First-principles data

According to r2SCAN, 10H-SiC [P3m1] (-1% uniaxial strain along [1-100]) has a hole effective mass m<sub>h</sub>* harmonically averaged over directions of 0.668 mₑ, an energy relative to the unstrained structure of 1.675 meV atom⁻¹ and a uniaxial stress (tension positive) of -5.065 GPa. As measured, unstrained SiC (phase not stated) has a hole mass of 1 m_e.

At the MACE-MPA-0 (machine-learned potential) level, InAlPSb [P3m1, no. 156] (in the InAlAsSb lattice) (remark: without LO-TO splitting) shows a highest phonon wavenumber at q = 0 (without LO–TO splitting) of 373 cm⁻¹.

At the r2SCAN+rVV10 level, NiAs-type BiPt shows a DOS within ~0.2 eV of E<sub>F</sub> of 0.454 states/eV per atom and a ⟨v<sub>F</sub>⟩ of 9.202 10⁵ m/s.

At the PBEsol level, Ni<sub>4</sub>SiTi<sub>3</sub> [Pm, no. 6] (remark: doubtful) shows a DOS within ~0.2 eV of E<sub>F</sub> of 0.523 states/eV per atom.